Relaxed structures from a DFT study of these cases:
- W on Ga's site with added H near the interface of amorphous HfO2 on amorphous InGaZnO4
- W on Ga's site near the interface of amorphous HfO2 on amorphous InGaZnO4

They can include metastable forms and reference structures, such as a clean host or a free molecule. Learned potentials proposed many of the starting structures, and made any amorphous part.

A periodic cell (Ga19HHf40In20O160WZn20, charge +1, net moment 1 μB), relaxed in r2SCAN:
261
Lattice="11 0 0 0 11 0 0 0 26.3517" pbc="T T T"
O 7.819 1.035 0.06
O 6.012 8.377 0.106
In 1.699 9.295 0.225
O 5.144 0.071 0.443
O 4.361 5.695 0.427
Ga 0.839 4.328 0.717
O 3.414 8.255 0.657
In 9.483 2.163 0.893
O 10.327 5.567 0.869
Zn 5.211 2.009 0.999
O 0.199 7.937 1.108
O 7.582 9.764 1.53
Zn 6.964 7.523 1.612
O 7.158 5.437 1.703
In 4.818 9.561 1.817
In 9.672 9.578 1.85
O 0.735 10.275 1.835
In 1.859 1.032 1.901
O 0.733 2.84 1.986
O 1.82 5.359 1.977
Zn 7.254 0.592 2.073
O 3.632 2.148 2.185
Ga 8.972 5.507 2.246
In 3.627 6.588 2.2
O 8.785 7.463 2.283
O 6.597 2.42 2.366
Ga 0.646 6.769 2.475
O 9.266 0.803 2.588
O 9.196 3.649 2.667
O 5.336 7.747 2.79
O 3.188 10.438 2.836
Zn 2.925 3.764 2.899
Zn 6.173 4.219 2.906
O 1.984 7.818 3.127
O 5.824 10.862 3.386
O 4.485 4.876 3.463
O 10.444 5.927 3.628
Ga 1.602 9.603 3.573
Zn 4.216 0.943 3.705
In 0.095 3.849 3.793
Zn 8.087 2.478 3.861
O 10.33 9.303 3.921
O 1.219 0.61 4.07
O 7.669 6.012 4.521
In 9.116 7.622 4.502
In 10.18 0.396 4.567
O 1.988 4.002 4.595
In 5.777 7.224 4.766
Ga 6.832 10.408 4.827
O 6.73 3.337 5.046
O 3.661 6.811 4.967
O 7.294 8.684 4.964
O 8.141 0.76 5.146
O 10.223 2.616 5.195
O 3.737 1.75 5.381
O 2.025 9.398 5.449
In 3.675 4.799 5.54
Ga 7.267 4.866 5.908
In 2.003 0.655 6.057
Zn 5.418 2.193 6.077
Ga 2.99 7.992 6.153
O 5.976 0.131 6.311
O 5.68 5.707 6.37
O 9.967 7.515 6.435
O 10.974 10.799 6.48
O 4.759 8.502 6.686
Zn 0.382 8.842 6.699
Ga 10.677 3.036 6.932
Ga 7.771 1.025 7.028
O 0.143 4.756 7.334
O 8.343 4.963 7.416
Ga 4.865 10.178 7.413
Ga 9.842 6.074 7.514
O 1.847 7.413 7.462
O 1.031 1.928 7.633
O 3.356 4.412 7.565
O 6.501 2.274 7.694
O 3.129 10.763 7.653
O 9.204 2.213 7.764
Zn 5.697 7.108 7.755
O 8.491 10.557 7.852
Zn 1.812 5.551 8.038
In 10.358 0.405 8.437
O 0.59 9.518 8.807
In 7.832 3.503 8.947
O 7.204 7.571 8.856
O 5.639 10.464 9.048
Zn 2.169 2.266 9.103
Ga 4.299 4.534 9.232
O 4.573 6.462 9.203
Ga 2.355 10.019 9.171
O 10.317 6.577 9.278
Zn 5.555 1.435 9.393
In 7.72 9.46 9.488
O 4.027 2.662 9.591
Ga 0.044 8.158 9.943
O 3.599 8.877 9.895
O 6.15 4.567 9.977
O 2.488 5.317 10.057
O 2.24 0.447 10.279
O 7.086 2.109 10.349
O 10.028 0.946 10.415
Ga 3.24 7.072 10.426
O 9.138 3.969 10.564
In 6.38 6.631 10.574
Ga 9.714 5.686 10.804
Ga 4.92 9.868 10.775
O 1.456 2.721 10.918
O 9.662 8.873 10.886
O 1.495 7.756 11.044
In 8.099 0.482 11.278
Zn 0.662 0.873 11.399
O 6.17 8.689 11.443
O 5.097 0.522 11.485
In 3.478 1.781 11.614
Ga 1.78 4.375 11.607
O 8.26 6.438 11.652
Zn 6.668 3.328 11.764
H 10.678 9.697 11.796
O 0.124 5.266 11.916
O 4.517 6.715 11.886
O 3.585 3.886 12.142
In 9.769 3.136 12.411
O 0.369 10.018 12.463
O 3.105 9.29 12.627
In 8.762 8.378 12.739
O 7.945 2.073 12.874
Ga 4.388 5.26 12.974
W 1.584 8.385 12.972
O 10.937 1.613 13.172
O 6.178 4.554 13.153
Zn 5.6 8.134 13.248
O 8.433 10.471 13.166
O 10.768 7.588 13.394
O 2.867 0.997 13.468
O 1.363 3.945 13.569
O 2.227 6.652 13.553
Zn 7.812 5.742 13.658
O 9.475 4.587 13.931
O 7.319 7.576 13.922
Zn 10.341 10.867 13.944
Hf 0.383 5.682 14.121
Zn 3.427 10.298 14.34
Hf 1.56 2.148 14.447
Hf 7.628 0.931 14.671
O 4.339 5.56 14.815
O 4.611 8.489 14.846
O 1.837 8.774 14.972
O 5.806 2.24 15.063
Hf 5.751 4.215 15.353
O 9.2 10.97 15.53
O 0.832 0.323 15.575
O 8.598 2.401 15.737
O 7.397 5.222 15.665
Hf 3.166 7.145 15.655
O 6.359 10.768 15.659
O 2.992 2.694 15.832
O 10.249 6.03 15.811
O 0.242 2.882 15.862
O 1.706 5.629 15.91
Hf 9.232 4.298 16.137
O 3.814 10.663 16.191
Hf 4.595 1.418 16.534
Hf 5.613 9.175 16.642
Hf 10.199 1.285 16.699
Hf 1.005 9.656 16.821
O 7.197 8.004 17.072
O 10.513 8.211 17.165
O 5.431 4.188 17.28
O 4.488 7.473 17.283
O 2.054 7.845 17.294
Hf 1.797 3.445 17.417
Hf 0.468 6.405 17.458
O 10.824 4.329 17.632
O 8.312 4.664 17.928
O 10.431 10.613 17.891
Hf 6.823 6.035 18.037
O 5.82 1.433 18.067
Hf 8.833 8.752 18.208
O 3.441 2.359 18.275
O 2.187 10.281 18.265
O 0.983 1.934 18.404
O 9.282 1.992 18.358
O 2.044 5.193 18.578
O 5.101 9.768 18.573
O 7.869 10.448 18.619
Hf 3.358 8.544 18.987
Hf 5.197 3.245 19.171
O 8.056 7.13 19.214
Hf 9.794 3.789 19.332
O 10.514 6.105 19.337
O 5.734 5.371 19.546
Hf 2.486 0.868 19.629
Hf 9.537 0.425 19.692
Hf 6.212 0.19 19.788
O 1.527 7.827 19.779
O 9.842 8.968 19.995
O 6.794 2.545 20.184
O 4.493 1.271 20.351
Hf 1.319 5.795 20.395
O 8.548 4.763 20.508
O 0.431 0.209 20.58
O 4.169 7.588 20.555
O 2.921 9.971 20.571
O 0.392 4.013 20.693
O 9.613 2.224 20.817
O 4.133 3.854 20.777
Hf 9.19 6.649 20.945
O 7.994 0.194 20.99
Hf 0.652 9.164 21.095
O 2.209 2.013 21.322
O 5.911 9.876 21.455
Hf 4.604 5.753 21.553
Hf 7.508 3.529 21.777
O 0.067 6.998 21.791
Hf 0.329 2.225 21.888
O 7.862 7.811 21.875
O 2.492 5.953 21.994
O 6.444 5.212 22.211
Hf 4.088 9.226 22.232
Hf 4.068 2.341 22.304
Hf 7.826 9.762 22.43
O 2.001 8.699 22.589
O 10.02 9.553 22.566
O 3.963 0.215 22.816
O 8.867 5.557 22.848
O 6.093 2.429 22.878
O 5.008 7.372 23.04
O 4.083 4.291 23.193
O 8.64 2.867 23.332
O 0.564 0.794 23.442
O 0.347 3.386 23.521
Hf 7.181 6.692 23.545
Hf 1.467 6.969 23.473
O 8.459 0.061 24.037
O 7.171 8.723 24.123
O 3.207 2.11 24.267
Hf 9.625 4.403 24.394
Hf 10.345 10.406 24.398
O 6.069 0.286 24.54
O 3.903 9.253 24.486
Hf 7.215 2.002 24.62
O 0.03 6.009 24.597
O 2.896 6.338 24.712
Hf 4.071 0.231 24.849
O 5.829 5.811 24.852
O 0.558 8.609 24.881
Hf 1.156 2.046 24.999
Hf 3.953 4.34 25.16
O 8.433 6.316 25.242
Hf 4.535 7.415 25.307
O 5.515 3.035 25.71
O 8.183 3.596 25.682
Hf 7.213 10.009 25.79
O 10.743 0.787 25.913
O 10.704 3.317 25.927
Hf 10.098 7.253 25.884
O 9.25 9.226 25.912
O 2.215 3.677 25.994
O 2.336 0.378 26.094
Zn 6.804 4.867 26.254

A periodic cell (Ga19HHf40In20O160WZn20, charge +2), relaxed in r2SCAN:
261
Lattice="11 0 0 0 11 0 0 0 26.3517" pbc="T T T"
O 7.944 1.082 0.054
O 6.077 8.418 0.12
In 1.732 9.307 0.291
O 4.412 5.741 0.449
O 5.199 0.132 0.521
Ga 0.819 4.351 0.729
O 3.462 8.273 0.696
O 10.319 5.582 0.846
In 9.599 2.126 0.965
Zn 5.231 2.084 1.056
O 0.198 7.949 1.14
O 7.634 9.812 1.523
Zn 6.965 7.487 1.608
O 7.173 5.427 1.664
In 1.875 1.051 1.94
In 4.858 9.586 1.858
In 9.688 9.556 1.889
O 0.737 10.294 1.873
O 0.703 2.837 1.982
O 1.817 5.378 1.989
Zn 7.268 0.625 2.065
O 3.636 2.179 2.224
Ga 8.981 5.515 2.227
In 3.636 6.608 2.237
O 8.77 7.466 2.304
O 6.624 2.437 2.399
Ga 0.657 6.792 2.514
O 9.264 0.829 2.66
O 9.207 3.668 2.662
O 5.361 7.758 2.797
O 3.2 10.458 2.846
Zn 2.939 3.797 2.926
Zn 6.199 4.242 2.929
O 1.997 7.846 3.144
O 5.842 10.875 3.405
O 4.498 4.906 3.473
O 10.44 5.943 3.636
Ga 1.615 9.633 3.598
Zn 4.229 0.954 3.728
In 0.085 3.863 3.802
Zn 8.123 2.473 3.886
O 10.327 9.289 3.945
O 1.211 0.639 4.097
O 7.635 6.007 4.53
In 9.1 7.614 4.527
In 10.171 0.39 4.589
O 1.972 4.04 4.601
In 5.776 7.214 4.773
Ga 6.815 10.402 4.863
O 6.739 3.313 5.04
O 3.667 6.842 4.97
O 7.278 8.676 5.007
O 8.137 0.721 5.216
O 10.185 2.652 5.202
O 3.708 1.771 5.388
O 2.061 9.459 5.453
In 3.635 4.829 5.573
Ga 7.24 4.844 5.905
In 2.002 0.659 6.086
Zn 5.385 2.214 6.069
Ga 2.988 8.033 6.145
O 5.932 0.121 6.337
O 5.616 5.632 6.351
O 9.904 7.537 6.478
O 10.95 10.745 6.463
O 4.733 8.515 6.739
Zn 0.383 8.804 6.749
Ga 10.616 3.091 6.944
Ga 7.676 1.032 7.063
O 8.31 4.944 7.406
O 1.804 7.45 7.408
O 0.05 4.795 7.467
Ga 4.826 10.193 7.486
O 0.976 1.95 7.607
O 3.252 4.475 7.602
Ga 9.743 6.132 7.601
O 9.148 2.209 7.728
O 6.412 2.295 7.699
Zn 5.548 7.016 7.73
O 3.097 10.786 7.733
O 8.382 10.623 8.018
Zn 1.726 5.634 8.099
In 10.34 0.395 8.344
O 7.171 7.335 8.711
O 0.546 9.569 8.835
In 7.781 3.487 8.897
Zn 2.084 2.362 9.096
O 5.657 10.456 9.097
Ga 4.218 4.558 9.243
O 4.495 6.472 9.259
In 7.492 9.266 9.265
Ga 2.308 10.055 9.271
O 10.188 6.72 9.36
Zn 5.435 1.421 9.477
O 3.936 2.718 9.624
O 6.081 4.515 9.975
O 3.569 8.919 9.983
O 2.373 5.461 10.11
Ga 10.809 8.39 10.062
O 2.131 0.533 10.31
O 10.002 0.991 10.258
O 7.104 1.999 10.252
In 6.304 6.605 10.538
Ga 3.154 7.15 10.528
O 9.212 9.143 10.62
O 8.89 4.016 10.652
Ga 9.557 5.726 10.798
O 1.36 2.9 10.886
O 1.317 7.984 11.09
O 6.407 8.812 11.135
Ga 4.818 9.874 11.095
In 8.289 0.72 11.294
Zn 0.56 1.106 11.313
O 5.006 0.676 11.427
Zn 6.77 3.434 11.64
In 3.348 1.881 11.665
Ga 1.693 4.55 11.664
O 8.124 6.501 11.656
O 10.923 5.236 11.925
O 4.577 6.714 11.911
O 3.408 3.926 12.263
In 8.342 8.505 12.491
In 9.763 3.338 12.559
O 3.936 9.34 12.707
O 0.369 9.99 12.712
O 7.874 2.198 12.843
H 1.119 10.605 12.878
O 10.647 1.523 13.011
Ga 4.402 5.224 12.999
O 2.095 6.403 13.009
O 8.044 10.568 12.975
W 1.246 8.149 13.121
O 6.187 4.526 13.157
O 2.388 0.963 13.321
O 10.416 7.656 13.268
Zn 5.263 8.128 13.367
O 0.972 3.866 13.684
Zn 7.631 5.907 13.773
Zn 9.976 10.818 13.847
O 7.033 7.714 13.895
O 9.252 4.786 13.969
Hf 0.299 5.786 14.105
Zn 3.353 10.375 14.182
Hf 7.149 1.014 14.476
Hf 1.189 2.058 14.535
O 5.298 2.022 14.702
O 1.77 8.834 14.708
O 4.438 5.336 14.848
O 4.546 8.285 15.248
Hf 5.922 3.892 15.297
O 8.672 0.013 15.375
O 0.468 0.242 15.503
O 10.404 2.583 15.565
O 7.695 2.669 15.571
O 1.789 5.931 15.7
O 5.941 10.783 15.683
O 7.28 5.301 15.881
O 10.245 5.998 15.87
O 2.5 2.529 15.972
O 3.192 10.799 16.043
Hf 9.215 4.208 16.05
Hf 3.687 6.747 16.112
Hf 4.478 1.305 16.522
Hf 9.812 0.983 16.629
Hf 5.892 9.001 16.675
Hf 1.369 9.803 16.775
O 7.628 8.142 16.93
O 4.967 3.473 16.961
O 10.868 8.27 17.119
Hf 0.627 6.379 17.329
O 2.501 7.978 17.298
O 0.153 4.192 17.396
O 5.193 7.01 17.415
Hf 2.028 3.391 17.727
O 8.665 4.656 17.891
Hf 7.149 6.07 17.894
O 10.633 10.627 17.876
O 5.833 1.213 18.037
Hf 9.161 8.806 18.173
O 9.381 2.005 18.284
O 3.475 2.064 18.381
O 2.287 5.312 18.425
O 2.309 10.344 18.425
O 5.234 9.564 18.511
O 8.11 10.515 18.511
O 1.04 2.186 18.942
O 6.127 4.896 19.025
Hf 5.344 3.055 19.091
Hf 3.453 8.544 19.119
Hf 10.146 3.762 19.219
O 10.759 6.048 19.241
O 8.319 7.175 19.154
Hf 9.748 0.459 19.715
Hf 6.391 0.168 19.786
Hf 2.614 0.823 19.823
O 1.533 7.976 19.754
O 9.971 9.119 20.016
O 6.944 2.351 20.147
O 3.859 6.908 20.24
Hf 1.616 5.98 20.34
O 4.653 1.196 20.448
O 8.787 4.675 20.42
O 0.616 0.189 20.683
O 0.626 4.164 20.727
O 3.219 9.879 20.67
O 9.81 2.255 20.757
O 4.373 3.815 20.753
Hf 9.355 6.548 20.886
O 8.168 0.139 20.96
Hf 0.689 9.175 21.195
O 6.032 9.827 21.446
O 2.385 2.029 21.491
Hf 7.663 3.509 21.66
O 0.181 7.039 21.745
Hf 4.561 5.644 21.756
O 8.047 7.769 21.836
Hf 0.487 2.388 21.888
O 6.538 5.216 22.075
O 2.468 5.823 22.149
Hf 4.24 2.333 22.359
Hf 4.221 9.342 22.425
Hf 7.965 9.704 22.398
O 2.143 8.692 22.632
O 10.128 9.518 22.629
O 8.944 5.518 22.78
O 4.116 0.275 22.93
O 6.264 2.46 22.875
O 5.038 7.404 22.924
O 8.83 2.839 23.206
O 4.169 4.254 23.253
O 0.612 0.86 23.467
Hf 7.264 6.681 23.477
Hf 1.528 6.972 23.512
O 0.485 3.46 23.561
O 8.54 0.08 24.011
O 7.205 8.734 24.072
Hf 9.696 4.42 24.344
O 3.301 2.139 24.363
Hf 10.435 10.445 24.432
Hf 7.424 1.968 24.536
O 6.153 0.344 24.614
O 0.084 6.034 24.609
O 4.023 9.311 24.577
O 2.969 6.372 24.74
O 5.877 5.88 24.817
O 0.627 8.646 24.923
Hf 4.16 0.307 24.995
Hf 1.218 2.067 25.023
Hf 3.964 4.358 25.24
O 8.499 6.372 25.151
Hf 4.603 7.437 25.367
O 8.167 3.663 25.488
O 5.519 3.132 25.809
Hf 7.293 10.024 25.789
O 10.701 3.311 25.924
Hf 10.134 7.278 25.875
O 9.294 9.249 25.896
O 10.838 0.782 25.957
O 2.225 3.717 26.043
O 2.395 0.388 26.162
Zn 6.784 4.817 26.226

A periodic cell (Ga19HHf40In20O160WZn20, charge +2), relaxed in r2SCAN:
261
Lattice="11 0 0 0 11 0 0 0 26.3517" pbc="T T T"
O 7.881 1.044 0.058
O 6.06 8.401 0.096
In 1.728 9.32 0.231
O 4.392 5.704 0.427
O 5.194 0.084 0.463
Ga 0.879 4.34 0.714
O 3.445 8.272 0.657
In 9.542 2.158 0.889
O 10.39 5.6 0.88
Zn 5.239 2.02 0.98
O 0.217 7.965 1.121
O 7.642 9.772 1.53
Zn 6.993 7.508 1.577
O 7.197 5.438 1.662
In 4.851 9.566 1.818
In 1.899 1.043 1.906
In 9.708 9.555 1.86
O 0.755 10.296 1.856
O 0.765 2.84 1.983
O 1.853 5.364 1.99
Zn 7.269 0.589 2.066
O 3.672 2.16 2.196
Ga 9.007 5.511 2.224
In 3.64 6.606 2.175
O 8.792 7.453 2.31
O 6.613 2.417 2.361
Ga 0.662 6.773 2.476
O 9.233 3.666 2.634
O 9.251 0.872 2.657
Zn 6.177 4.218 2.809
O 5.364 7.738 2.767
O 3.22 10.45 2.836
Zn 2.96 3.785 2.884
O 2.005 7.822 3.136
O 5.865 10.848 3.411
O 4.534 4.891 3.466
O 10.472 5.929 3.643
Ga 1.641 9.613 3.573
Zn 4.261 0.95 3.704
Zn 8.142 2.449 3.816
In 0.112 3.843 3.782
O 10.332 9.286 3.934
O 1.236 0.603 4.099
O 7.68 5.948 4.522
In 9.119 7.594 4.508
In 10.198 0.373 4.584
O 2.008 3.979 4.586
In 5.8 7.116 4.708
Ga 6.841 10.344 4.858
O 3.694 6.796 4.987
O 7.273 8.607 5.01
O 6.826 3.201 5.083
O 8.185 0.628 5.245
O 10.217 2.62 5.189
O 3.762 1.727 5.398
In 3.668 4.77 5.542
O 2.074 9.414 5.451
Ga 7.287 4.771 5.881
In 2.039 0.619 6.072
Zn 5.453 2.139 6.073
Ga 3.016 7.993 6.149
O 5.662 5.558 6.333
O 5.992 0.066 6.36
O 9.931 7.511 6.467
O 10.972 10.73 6.501
Zn 0.407 8.791 6.692
O 4.75 8.467 6.768
Ga 10.665 3.036 6.921
Ga 7.75 0.98 7.068
O 0.106 4.747 7.408
O 8.348 4.893 7.401
O 1.825 7.421 7.423
Ga 9.793 6.067 7.538
Ga 4.874 10.142 7.488
O 1.02 1.907 7.606
O 3.292 4.431 7.581
O 6.476 2.229 7.736
Zn 5.64 6.973 7.678
O 3.149 10.755 7.723
O 9.217 2.164 7.767
Zn 1.771 5.588 8.061
O 8.449 10.613 8.101
In 10.411 0.382 8.423
O 7.23 7.3 8.712
In 7.854 3.454 8.92
O 0.612 9.513 8.854
Zn 2.102 2.295 9.104
O 5.697 10.389 9.111
Ga 4.294 4.503 9.184
O 4.568 6.407 9.206
Ga 2.371 10.022 9.248
O 10.252 6.614 9.312
In 7.57 9.221 9.283
Zn 5.527 1.384 9.441
O 3.98 2.681 9.586
O 6.143 4.467 9.98
Ga 10.878 8.248 9.954
O 3.586 8.869 10.006
O 2.39 5.443 10.103
O 2.189 0.484 10.303
O 7.166 2.003 10.297
O 10.09 0.823 10.409
In 6.365 6.557 10.528
Ga 3.263 7.083 10.457
O 9.069 3.946 10.64
O 9.339 9.008 10.654
Ga 9.631 5.683 10.805
O 1.342 2.797 10.873
O 6.493 8.786 11.122
Ga 4.896 9.859 11.063
O 1.31 7.86 11.158
O 5.087 0.674 11.373
In 8.298 0.731 11.381
Zn 0.687 0.89 11.511
In 3.428 1.877 11.585
Ga 1.674 4.434 11.605
O 8.174 6.424 11.641
Zn 6.717 3.367 11.706
H 10.438 9.749 11.84
O 0.049 5.37 11.934
O 4.597 6.721 11.851
O 3.422 3.94 12.205
In 8.339 8.47 12.524
O 0.126 9.931 12.527
In 9.798 3.27 12.56
O 4.077 9.381 12.703
O 7.868 2.202 12.926
Ga 4.411 5.245 12.936
O 8.081 10.546 13.03
O 10.696 1.524 13.146
W 1.096 8.139 13.054
O 6.138 4.525 13.156
O 2.534 1.024 13.258
O 10.28 7.642 13.341
O 2.272 6.577 13.409
Zn 5.354 8.18 13.408
O 1.033 3.857 13.577
Zn 7.695 5.809 13.738
O 7.06 7.608 13.856
O 9.35 4.691 13.989
Zn 10.065 10.795 13.963
Hf 0.246 5.73 14.142
Zn 3.388 10.43 14.102
Hf 1.353 2.079 14.505
Hf 7.298 1.02 14.654
O 1.728 8.783 14.673
O 4.299 5.506 14.798
O 5.54 2.24 15.074
O 4.622 8.296 15.265
O 0.523 0.27 15.439
Hf 5.71 4.213 15.43
Hf 3.054 7.066 15.37
O 8.794 10.906 15.455
O 8.296 2.423 15.727
O 7.34 5.252 15.698
O 5.95 10.826 15.685
O 1.632 5.64 15.83
O 2.781 2.602 15.851
O 10.956 2.774 15.896
O 10.197 6.063 15.891
O 3.188 10.764 15.97
Hf 9.185 4.302 16.203
Hf 4.443 1.245 16.55
Hf 9.877 1.171 16.589
Hf 5.819 9.024 16.755
Hf 1.234 9.804 16.771
O 7.49 8.039 16.934
O 2.34 7.902 17.11
O 10.76 8.295 17.139
O 5.372 4.267 17.337
Hf 1.749 3.39 17.509
Hf 0.565 6.447 17.46
O 10.87 4.364 17.624
O 5.02 7.381 17.807
O 10.505 10.662 17.813
O 5.812 1.462 18.013
O 8.306 4.641 17.958
Hf 6.747 6.109 18.138
Hf 9.002 8.759 18.163
O 9.286 1.995 18.315
O 3.439 2.292 18.261
O 2.241 10.335 18.335
O 2.1 5.184 18.543
O 5.083 9.916 18.469
O 7.948 10.429 18.534
O 0.989 2.062 18.711
Hf 3.526 8.513 19.015
Hf 5.207 3.215 19.159
O 8.1 7.194 19.211
Hf 9.844 3.779 19.31
O 10.571 6.153 19.304
Hf 6.307 0.263 19.746
Hf 9.673 0.423 19.669
Hf 2.542 0.873 19.719
O 5.829 5.3 19.678
O 1.637 7.805 19.663
O 9.967 9.031 19.956
O 6.83 2.486 20.151
O 4.544 1.278 20.361
Hf 1.381 5.8 20.384
O 8.624 4.761 20.523
O 0.527 0.192 20.618
O 4.26 7.594 20.618
O 3 9.938 20.592
O 0.412 4.073 20.73
O 9.69 2.214 20.771
O 4.16 3.833 20.785
O 8.099 0.182 20.919
Hf 9.248 6.657 20.931
Hf 0.773 9.144 21.056
O 2.266 2.028 21.404
O 5.982 9.922 21.412
Hf 4.679 5.721 21.584
Hf 7.538 3.519 21.735
O 0.155 7.04 21.737
Hf 0.376 2.264 21.894
O 7.916 7.828 21.851
O 2.552 5.95 21.981
Hf 4.181 9.232 22.247
Hf 4.128 2.343 22.331
O 6.523 5.197 22.264
Hf 7.9 9.777 22.389
O 2.083 8.696 22.588
O 10.082 9.562 22.555
O 4.03 0.225 22.83
O 8.964 5.638 22.849
O 6.163 2.415 22.869
O 5.091 7.385 23.062
O 4.156 4.295 23.204
O 8.716 2.897 23.261
O 0.604 0.827 23.449
O 0.416 3.415 23.529
Hf 1.535 6.973 23.461
Hf 7.252 6.72 23.55
O 8.517 0.111 24.005
O 7.253 8.759 24.102
O 3.27 2.121 24.296
Hf 9.694 4.421 24.355
Hf 10.398 10.421 24.374
O 3.968 9.262 24.491
O 6.123 0.302 24.56
Hf 7.311 1.99 24.583
O 0.096 6.025 24.592
O 2.955 6.343 24.699
Hf 4.127 0.237 24.863
O 5.893 5.84 24.866
O 0.617 8.627 24.877
Hf 1.208 2.06 25.008
Hf 4.006 4.345 25.175
O 8.492 6.337 25.251
Hf 4.587 7.421 25.303
O 8.248 3.595 25.621
O 5.577 3.061 25.717
Hf 7.274 10.019 25.783
O 10.799 0.798 25.921
O 10.749 3.337 25.924
Hf 10.158 7.272 25.864
O 9.303 9.245 25.896
O 2.267 3.688 26.01
O 2.386 0.385 26.11
Zn 6.871 4.841 26.214
